Calculations on a neutral C interstitial in CsO2 in I4/mmm (under -2% of biaxial strain in the (001) plane, 24-atom cell, Cs-rich) with GGA-PBEsol yield a defect formation energy of -4.43 eV.

With SevenNet-0 (machine-learned potential), we obtain for a neutral N vacancy (next to 3 Si) in Ge3Si3N8 in R3 (28-atom cell, from the pure elements) a defect formation energy of 4.89 eV.

With PET-OMAD-S (machine-learned potential), we obtain for a neutral germanium vacancy (site 1 of 4) in W5Ge4Si6 in P1 (30-atom supercell, referenced to the pure elements) a defect formation energy of 1.25 eV.

With PET-OMat-S (machine-learned potential), we obtain for a neutral tungsten-on-zirconium antisite defect in WZrCB in R3m (28-atom supercell, referenced to the pure elements) a defect formation energy of 2.00 eV.

With rSCAN, we obtain for a neutral Cd interstitial in cubic RbCdF3 in Pm-3m (40-atom cell, from the pure elements) (remark: doubtful: it includes the strain energy of another functional's geometry) a defect formation energy of 3.18 eV.

Calculations on a neutral aluminum vacancy in AlIr3 in Pm-3m (32-atom simulation cell, Ir-rich chemical potentials) with r2SCAN meta-GGA yield a defect formation energy of 2.23 eV.

With GGA-PBEsol, we obtain for a neutral sulfur vacancy (site 2 of 3) in Hf2S3Se in P3m1 (24-atom supercell, referenced to the pure elements) (remark: doubtful: it includes the strain energy of another functional's geometry) a defect formation energy of 4.02 eV.

Calculations on a neutral phosphorus-on-gallium antisite defect (site 2 of 4) in Ga4Al2P3As3 in P1 (36-atom supercell, referenced to the pure elements) with PET-MAD-S 1.6+D3(BJ) (machine-learned potential) yield a defect formation energy of 2.62 eV.

Calculations on a neutral Ga vacancy (site 2 of 3) in Ru6Ga5Al in Pmmm (24-atom cell, from the pure elements) with r2SCAN meta-GGA yield a defect formation energy of 3.38 eV.

With GGA-PBEsol, we obtain for a neutral oxygen vacancy (site 1 of 3) in Ti3ZrO8 in C222 (36-atom supercell, referenced to the pure elements) a defect formation energy of 5.38 eV.

With GGA-PBEsol, we obtain for a neutral oxygen vacancy (site 1 of 2) in Ti2ZrHfO8 in I-4 (24-atom supercell, referenced to the pure elements) a defect formation energy of 5.64 eV.

Calculations on a neutral titanium interstitial in Sn2TiS4Se2 in P3m1 (36-atom supercell, referenced to the pure elements) with DFT-LDA (remark: doubtful: it includes the strain energy of another functional's geometry) yield a defect formation energy of -2.31 eV.

With rSCAN, we obtain for a neutral germanium-on-tin antisite defect in SnGeO4 in Cmmm (24-atom supercell, referenced to the pure elements) (remark: doubtful: it includes the strain energy of another functional's geometry) a defect formation energy of 0.53 eV.

Calculations on a neutral aluminum interstitial in InAl3O6 in R3 (40-atom supercell, referenced to the pure elements) with vdW-DF-cx (remark: doubtful: it includes the strain energy of another functional's geometry) yield a defect formation energy of 4.98 eV.

Calculations on a neutral antimony-on-indium antisite defect in CuAu-ordered GaInSb2 (32-atom supercell, referenced to the pure elements) with GGA-PBE yield a defect formation energy of 1.34 eV.

With GGA-PBE, we obtain for a neutral Tl vacancy in Na6TlBi in R-3m (32-atom cell, from the pure elements) (remark: doubtful: it includes the strain energy of another functional's geometry) a defect formation energy of 0.62 eV.